Calculated properties

Task: estimate the r²SCAN+D4 result for monoclinic CdSb2S4 in C2/m, monoclinic.
Answer: density-of-states mass of the electrons 0.60 mₑ, electrons' least distance to the next band, among the states near their edge 0.80 eV, electron mass in the lightest direction 0.23 mₑ, electron mass in the heaviest direction 1.76 mₑ, electrons' distance to the next band at their edge 1.22 eV and density-of-states mass of the holes 3.44 mₑ

Q: What does r²SCAN+D4 give for orthorhombic TaCCl in Pmmn, orthorhombic?
A: The density is 6.78 g/cm³ and the states at Fermi level is 0.003 per eV per atom.